crystal  space group  system  method  remark  electron effective mass [m_e]
CaF6Ti  Fm-3m, No. 225  +2% biaxial strain in the (001) plane, other dimensions held  GGA-PBEsol  doubtful: the result may have an error that comes from the set-up or the analysis  4.60